Calculated properties

When beta-quartz-type AlPO₄ ((0001)-plane biaxial strain: -1%) is calculated with PBEsol (remark: doubtful), the hole mass (harmonic mean over directions) is 2.983 m_e.